Simulation summary

interstitial Cu at the Σ13 (510)[001] symmetric tilt grain boundary in diamond-cubic Si, most stable site, charge +1, one solute atom per 1.51 nm²
functional: r²SCAN
remark: no finite-size charge correction
smallest Cu-Si spacing around the Cu solute: 2.31 Å
V_Voronoi of the Cu solute: 18.7 Å^3

Cu2O(100) model of the Cu native oxide, with 5.6 bridging OH sites per nm², bis(cyclopentadienyl)dihydridomolybdenum adsorbed, surface cell area 1.43 nm², p = 10 Pa
functional: transition-state theory on rev-vdW-DF2//r2SCAN+rVV10
remark: not checked against measurements
log₁₀ of the equilibrium fractional surface coverage of the undissociated molecule at 250 °C, reactions excluded: -5.7

gas-phase ion-pair formation e⁻ + MoCp(CO)(NO) → Mo(CO)(NO)⁺ + Cp⁻ + e⁻
functional: ωB97M-V//ωB97X-D3(BJ)
remark: not checked against measurements; the double hybrid and the other functionals disagree; spin-contaminated
0 K thermochemical threshold energy: 9.68 eV

SiF3N(CH3)2* decomposition to SiF2N(CH3)2* + F* on the Si termination of C49-TiSi2(021) in the a < c < b cell setting
functional: rev-vdW-DF2
remark: not checked against measurements
ΔrE for separately adsorbed species: -0.37 eV

amorphous SiO2 with 4.1 OH per nm², MoO2Br2 adsorbed, 1.45 nm² cell
functional: rev-vdW-DF2//r2SCAN+rVV10
remark: not checked against measurements; one patch of a glass that a learned potential made; the slab has a lower form
adsorption energy for molecular (undissociated) adsorption, negative if favorable: -0.82 eV

amorphous Si3N4 with 4.3 NH2 and 4.3 NH per nm², reaction [C11H19O2]* + MoCl5 → Cl* + [C11H19O2]MoCl4 at a full inhibitor layer of 2,2,6,6-tetramethyl-3,5-heptanedione (enol) (bound by Hthd + NH2* → C11H19O2* + NH3; 1.7 per nm²), 1.16 nm² cell, gas at 10 Pa
functional: transition-state theory on r2SCAN+rVV10
remark: not checked against measurements; a structure isn't fully relaxed; from a constrained structure, not a true saddle; its edge-sharing tetrahedra may be unusually reactive; its electronic state is in doubt; one patch of a glass that a learned potential made; the final products' energy is unknown; the slab has a lower form; with estimated vibrations
log10 of the site-normalised net rate (s⁻¹) at 250 °C, parallel reactions not considered: -45.4
log10 of the site-normalised net rate (s⁻¹) at 400 °C, parallel reactions not considered: -35.8
log10 of the site-normalised net rate (s⁻¹) at 550 °C, parallel reactions not considered: -29.6

P42/nmc La:ZrO2 (12.5% La on the cation sublattice, 3.12% compensating V_O on the O sublattice, dopants filling adjacent (010) cation planes in sequence, indexed in the polar-phase cell), supercell of Zr28La4O62, σij = 0 for all components
functional: HSE06
remark: not checked against measurements; the tetragonal cell is distorted, and is tetragonal only on average
computed VBM–CBM gap (counting any defect levels): 5.39 eV

hcp Ru [P63/mmc], P on Ru's site
functional: RPBE
remark: the same calculation in PBEsol missed its lab check
isotropic elastic dipole (positive for lattice expansion): -2.7 eV

gas-phase protolysis Ir(MeCp)(chd) + N2H4 → Ir(NH2NH)(chd) + MeCpH, MeCpH: 1-methylcyclopentadiene, chd: 1,3-cyclohexadiene
functional: r2SCAN-D4//ωB97X-D3(BJ)
remark: the same calculation in ωB97M-V missed its lab check on activation energies; the saddle lies below the separated products
enthalpy of activation at 298 K (singlet pathway, from separated reactants): 111.7 kJ mol⁻¹

bare copper(111), inhibitor layer of (dimethylamino)dimethyl(octyl)silane (bound by SiMe2(nOct)(NMe2) → SiC12H28N* + ½ H2), slab cell with a surface area of 1.48 nm²
functional: rev-vdW-DF2//r2SCAN+rVV10
remark: r2SCAN+rVV10 missed its lab check on layers' densities and losses
mean reaction energy of the molecules added between 0 and 0.7 per nm²: -0.66 eV
mean reaction energy of the molecules added between 0.7 and 1.3 per nm²: -0.45 eV
mean reaction energy of the molecules added between 1.3 and 2 per nm²: 0.48 eV

chlorine-assisted activation H2* + Cl* → HCl* + H* on Mo(110) precovered with 8.9 Cl per nm², lateral cell area: 1.12 nm²
functional: rev-vdW-DF2
remark: the barrier may be too high, as the path starts above the reactants' lowest state; the layer rearranges into a higher form than its reference, and a lower one may exist
r‡(H–H), breaking bond: 1.15 Å
length of the forming H-Cl bond in the transition state: 1.48 Å
modulus of the imaginary harmonic frequency of the transition structure on a rigid slab: 362 cm⁻¹
net charge on the adsorbate at the saddle point (Bader partitioning): -0.48 e
change in forward activation energy on including zero-point energy: 0.01 eV

bare (100) face of TiN, reaction [C5H7O2]* + Zr(NMe2)4 → NMe2* + [C5H7O2]Zr(NMe2)3* (Zr(NMe2)4 = tetrakis(dimethylamido)zirconium) at a full inhibitor layer of acetylacetone (enol) (bound by Hacac → C5H7O2* + ½ H2; 3.4 per nm²), slab cell with a surface area of 1.78 nm²
functional: optB88-vdW//r2SCAN+rVV10
remark: not checked against measurements; from a constrained structure, not a true saddle; its electronic state is in doubt
activation barrier from the adsorbed state: 4.15 eV

gaseous BMe2(AsH3), name: (arsine)dimethylboron
functional: binary-encounter-Bethe (BEB) theory on Hartree-Fock orbitals with an ωB97M-V threshold
remark: not checked against measurements
peak electron-impact total ionization cross section (TICS): 13.8 Å²
electron impact energy at maximum σ_ion: 64 eV

interstitial H in a stack of amorphous SiO2 between Mo(110) electrodes with 1.8 more O per nm², 3.8 angstrom beneath interface no. 1 within the electrode, 8.9×10¹³ per square centimetre
functional: GGA-PBEsol
remark: one site in one model; includes a wider rearrangement of the stack; not checked against measurements
formation energy at the Fermi energy of the electrode, using the H2 molecule as the chemical potential reference: 0.27 eV

amorphous hydrogenated silicon carbonitride (a-SiCN:H) containing 39 at.% hydrogen (Si36N22C28H54 model), reaction Si-H + H2 → Si-H + H2 of one molecule with one Si-H bond, at one 1.48 Å bond picked as typical, with the attacked Si bonded to 1 H, 1 N and 2 C, and the leaving H to 1 Si, in the product
functional: r2SCAN+rVV10
remark: the glass is a bond-switching model
r(Si_attacked–H_mol) for the molecule's attacking atom: 1.48 Å

single gas-phase pair of neutral Ca and Cs atoms, lowest-energy electronic state found
functional: scalar-relativistic r2SCAN
relative energy E_rel of the second-lowest vs. the lowest electronic configuration found at 3.5 Å: 0.17 eV
relative energy E_rel of the second-lowest vs. the lowest electronic configuration found at 3.75 Å: 0.03 eV
relative energy E_rel of the second-lowest vs. the lowest electronic configuration found at 4 Å: 0.20 eV

[NiF3(H2O)3] in aqueous solution, octahedral coordination, spin doublet
functional: B3LYP-D4/C-PCM with no outer waters
shortest Ni–F bond distance: 1.807 Å
longest Ni–F bond: 1.819 Å
d_min(Ni–OH2): 1.959 Å
Ni–H2O bond length (max): 2.127 Å

interstitial H in non-crystalline Ga-Zn oxide of metal ratio Ga:Zn = 1:5, average over 4 sites with 3 Zn around the site
functional: HSE06
remark: a learned potential made the glass; not checked against measurements
minimum single-hop migration barrier of H among metal sites, q = -1: 0.96 eV

non-crystalline In-Ga oxide of metal composition In:Ga = 3:1, In atom (bonded to 5 O; 3.51 Å from the defect) at interstitial H (charge +1; as a hydroxyl; nearest metals In at 2.6 Å, In at 2.7 Å, In at 2.8 Å, Ga at 2.9 Å and In at 3.5 Å)
functional: r²SCAN
remark: such values missed their lab check, which had only other elements; a learned potential made the glass
C_Q(¹¹⁵In): -236 MHz
EFG tensor asymmetry: 0.17

3C-SiC, niobium-for-carbon substitution (Nb_C), relaxed off-site Nb, interstitial–vacancy-like configuration, defect charge +3
functional: HSE06
length of each of the 3 shortest Nb–C contacts, counting neighbors of Nb and of its unrelaxed position: 2.12 Å
longitudinal force constant between Nb and each of the 3 nearest C atoms neighboring it or its starting site: 11.3 eV/Å²
length of each of the 3 shortest Nb–Si contacts, counting neighbors of Nb and of its unrelaxed position: 2.32 Å
longitudinal force constant between Nb and each of the 3 nearest Si atoms neighboring it or its starting site: 18.4 eV/Å²
Nb–Si distance (4th nearest Si among the neighbors of Nb and of its original site): 3.12 Å
Nb–Si stretching force constant for the 4th nearest Si among the neighbors of Nb and of its initial site: 0.1 eV/Å²

polar orthorhombic Hf0.5Zr0.5O2 (space group 29) with a cation-site Ti fraction of 6.25%, (001) film, εxx = εyy = -1%, single SQS cell (Hf15Zr15Ti2O64)
functional: r2SCAN+rVV10
average Bader charge per Ti atom: 2.36 e
average Bader charge per Hf atom: 2.73 e
average Bader charge per Zr atom: 2.69 e
average Bader charge per O atom: -1.34 e

gaseous GeFCl⁺, doublet, cation of: chlorofluorogermylene
functional: ωB97X-D3(BJ)
ZPVE: 0.088 eV

gas-phase electron-impact dissociative ionization HC3N + e⁻ → N⁺ + CHCC + 2e⁻, parent molecule: cyanoacetylene
functional: CCSD(T)//ωB97X-D3(BJ)
0 K thermochemical threshold energy: 22.82 eV

MgO(100) (initially clean) + 11.4 HCl(ads) per nm², A = 1.41 nm² per surface cell
functional: r2SCAN+rVV10
remark: a rebuilt layer, which a real surface needn't reach
highest occupied state of the slab's upper half relative to the vacuum level: -8.47 eV
lowest empty level of the top half of the slab, measured from vacuum: -2.98 eV

breaking of the silicon-silicon bond in SiF3-SiH3 (a molecular model of silicon) by HF under aqueous conditions, 1 M etchant, 3 more waters treated explicitly, associative channel
functional: DLPNO-CCSD(T)/CBS//B3LYP-D4 plus ωB97M-V/SMD solvation
remark: this method missed its lab check
reactant-complex free energy at 25 °C, referenced to the free reactants: 26.2 kJ mol⁻¹
Gibbs energy change at 25 °C on going from the separated reactants to transition state 1 (Si-F formation accompanied by 2 H transfers): 38.3 kJ mol⁻¹
free energy ΔG of the reaction intermediate referenced to infinitely separated reactants (adduct, 25 °C): 17.1 kJ mol⁻¹
Gibbs energy of the second transition state relative to the separated reactants (Si-O forms, Si-Si breaks and H transfer, 25 °C): 111.9 kJ/mol
G(product complex) − G(separated reactants) at 25 °C: -95.0 kJ mol⁻¹

GaN, molybdenum-for-gallium substitution (Mo_Ga)
functional: DD-RSH-CAM
d_min(Mo–N), q = +3: 1.84 Å
distance of the Mo atom from the lattice site, charge +3: 0.03 Å
d_min(Mo–N), q = +2: 1.90 Å
distance of the Mo atom from the lattice site, charge +2: 0.05 Å
d_min(Mo–N), q = +1: 1.96 Å
distance of the Mo atom from the lattice site, charge +1: 0.07 Å

transition state for SiCl(CH3)3 + cyclo[OSiH2OSiH2OSiH2] → Si(CH3)3(OSiH2OSiH2OSiH2Cl) in the gas phase, singlet path; second reactant: a molecular model of a siloxane ring of three Si; surface modeled: silica
functional: ωB97X-D3(BJ)
length of the forming Si–Cl bond: 2.62 Å
Mayer bond index for the forming Si-Cl bond: 0.37

trisilylamine adsorbed on bare monoclinic ZrO2(-111), coverage 0.75 per nm², intact
functional: r2SCAN+rVV10
remark: not checked against measurements; at best metastable, as a reacted form is lower in r2SCAN+rVV10
E_ads (negative for stable adsorption): -1.60 eV

regular Ga-O bond near the interface of amorphous Al2O3 on β-Ga2O3(-201), 1.8 Å into the β-Ga2O3 from interface 1, total charge 0, reaction: Ga-O + H2 → Ga-H + H-O
functional: HISS
remark: one path at one site in one model; the products have a lower arrangement; not checked against measurements
reverse reaction barrier: 0.27 eV

an interstitial O2 molecule in amorphous InGaZnO4 of low density (5.24 g/cm³), at a site beside a void where it rests at charge 0 as a triplet O2 molecule, with O bonded to no metal, and O bonded to no metal
functional: r²SCAN
remark: a learned potential made the glass; not checked against measurements, and a related check on crystals missed; one site in one model; includes a lasting rearrangement of the glass
effective correlation energy U_eff: -0.42 eV

the gas-phase reaction SiI4 + NH3 → SiI3(NH2) + HI
functional: r2SCAN-D4//PBE0-D3(BJ)
reaction enthalpy ΔHr at T = 298 K: 9.7 kJ mol⁻¹

gas-phase electron-impact dissociative ionization e + SnFBr → SnF⁺ + Br + 2e
functional: ωB97M-V//ωB97X-D3(BJ)
remark: not checked against measurements
0 K thermochemical threshold energy: 10.61 eV